Simulation summary

ordered In0.4Ga0.4Al0.2As (R3m, #160) by DFT (PBE) -> a-axis lattice constant 4.185 Å, c lattice constant 51.40 Å
ordered W0.5Mo0.5S0.5Se1.5 (P3m1, #156), Cl at the Se position (site 2 of 3), 1/12 substitution by PBE+D3(BJ) -> a-axis lattice constant 3.232 Å, c lattice constant 12.57 Å, average distance from the dopant site to its 3 nearest neighbors 2.516 Å, relative change in volume per atom -1.062 %